compound  space group  system  method  remark  A<sub>iso</sub>(⁶⁹Ga) [MHz]  axial hyperfine coupling constant b of ⁶⁹Ga (with A∥ = a + 2b) [MHz]
wurtzite gallium(III) nitride  P6<sub>3</sub>mc  F-Cd pair (F<sub>N</sub>–Cd<sub>Ga</sub>), charge 0, spin 1/2, about C1 symmetry, nucleus: Ga with 3 N at 1.94 to 1.96 Å, with the most spin  HSE06  this charge is never the stable one; the isotropic part lacks core polarization  1620  75.2